DFT results

Within DFT (r2SCAN), Y3Ir2Cu2Si4 (space group Immm, #71) is found to have a volume of 17.6 Å³/atom.
Ca4CdF10 (space group R-3m) was studied in r2SCAN with spin–orbit coupling, where its valence spin splitting equals 0.00 meV, its valence spin splitting coefficient α equals 0.00 eV Å, its conduction spin splitting equals 0.00 meV and its conduction spin splitting coefficient α equals 0.00 eV Å.
BaSrV4N8 (space group P-31m, #162) was studied in r2SCAN shifted to the HSE06 gap, where its refractive index at long wavelengths equals 2.84, its electronic permittivity equals 8.07, its refractive index at 589 nm equals 3.28, its birefringence at long wavelengths equals 0.029, its birefringence at 589 nm equals 0.019 and its onset of direct absorption at 1 per μm equals 2.37 eV.
Within DFT (r2SCAN), MgIn6Ga (space group P4/mmm) is found to have a mean Bader basin volume (Mg) of 8.5 Å³, a mean Bader basin volume (In) of 27.2 Å³ and a mean Bader basin volume (Ga) of 22.5 Å³.
Within DFT (r2SCAN), Cr3GaC2 (space group P63/mmc) is found to have an electrons per atom (filled shells, Cr 3d) of 5.0, a band centre from the Fermi level (filled shells, Cr 3d) of -2.65 eV, an electrons per atom (filled shells, Ga 4s) of 1.2, a band centre from the Fermi level (filled shells, Ga 4s) of -6.37 eV, an electrons per atom (filled shells, Ga 4p) of 2.1 and a band centre from the Fermi level (filled shells, Ga 4p) of -3.41 eV.
PtAg5 (space group Cmmm, #65) was studied in DFT (r2SCAN), where its volume equals 16.8 Å³/atom.
C3H3CuN2 (space group P2_1/c, #14) was studied in r2SCAN+rVV10, where its energy above hull equals 269 meV/atom, its cohesive energy equals 4.78 eV/atom and its density equals 1.96 g/cm³.
Within r2SCAN+rVV10, Ba4In5Bi6 (space group Cmc2_1, #36) is found to have a formation energy of -0.62 eV/atom.
Within r2SCAN with spin–orbit coupling, Na2AcIrH8 (space group P-3m1, #164) is found to have a valence spin splitting of 0.00 meV, a valence spin splitting coefficient α of 0.00 eV Å, a conduction spin splitting of 0.00 meV and a conduction spin splitting coefficient α of 0.00 eV Å.
Within DFT (r2SCAN), SrMgPt2Al (space group I-4m2) is found to have a field gradient Vzz (Sr) of 5.56 ×10²¹ V/m², a field gradient's asymmetry (Sr) of 0.00, a quadrupole coupling size (Sr) of 41.0 MHz, a highest NQR line (Sr) of 6.84 MHz, a field gradient Vzz (Mg) of 0.73 ×10²¹ V/m² and a field gradient's asymmetry (Mg) of 0.00.
Li2Cr(CO3)(PO4) (space group P2_1, #4) was studied in r2SCAN+U, where its mean electron effective mass equals 18.00 m_e.
Sr2RuInN (space group P4/mmm, #123) was studied in DFT (r2SCAN) (remark: metallic, and in good metals electrons carry most of the heat), where its bulk over shear modulus equals 1.89, its longitudinal sound speed equals 4.47 km/s, its transverse sound speed equals 2.49 km/s, its mean sound speed equals 2.77 km/s, its Debye temperature equals 290 K and its minimum lattice thermal conductivity equals 0.65 W/(m K).
SrZnPuO5 (space group C2/c, #15) was studied in r2SCAN+U, where its calculated least direct gap equals 1.35 eV and its calculated band gap with spin-orbit coupling equals 1.23 eV.
Within DFT (r2SCAN), Hf2RhIrAs2 (space group Pm, #6) is found to have a hole mass (at 3° from the normal to the ab plane) of 0.38 m_e, a hole mass (at 3° from a) of 0.41 m_e and a hole mass (along b) of 0.42 m_e.
Within hybrid DFT (HSE06), SrV4O10 (space group Cm) is found to have a calculated least direct gap of 1.69 eV.
Rb4GeO4 (space group P2_1/c, #14) was studied in DFT (r2SCAN), where its distance to the next valence band equals 0.00 eV.
WMoO4 (space group Cmmm, #65) was studied in r2SCAN+U, where its bulk over shear modulus equals 2.35, its longitudinal sound speed equals 6.74 km/s, its transverse sound speed equals 3.51 km/s, its mean sound speed equals 3.93 km/s, its Debye temperature equals 514 K and its minimum lattice thermal conductivity equals 1.5 W/(m K).
BaV2F6 (space group P-31m, #162) was studied in hybrid DFT (HSE06), where its calculated least direct gap equals 3.47 eV.
Cs3Nb2Cl9 (space group P63/mmc) was studied in r2SCAN+rVV10, where its mean Bader charge (Cs) equals 0.88 e, its mean Bader charge (Nb) equals 1.79 e and its mean Bader charge (Cl) equals -0.69 e.
Within DFT (r2SCAN), Ho3Os4Si13 (space group Pm-3n) is found to have a mean Bader basin volume (Ho) of 15.4 Å³, a mean Bader basin volume (Os) of 22.1 Å³ and a mean Bader basin volume (Si) of 15.5 Å³.
Within r2SCAN+rVV10, Ba4GeI3 (space group P2/c, #13) is found to have a formation energy of -1.48 eV/atom.
Within DFT (r2SCAN), Ca3Pt3Ga8 (space group C2/m, #12) is found to have a colour CIELAB (L*) of 82, a colour CIELAB (a*) of -2, a colour CIELAB (b*) of 4 and a colour CIELAB (C*) of 5.
HfMoSn (space group I4mm, #107) was studied in DFT (r2SCAN), where its states at Fermi level with spin-orbit coupling equals 0.17 per eV per atom.
Within hybrid DFT (HSE06), RbYS4 (space group P4/nbm) is found to have a calculated band gap of 2.02 eV.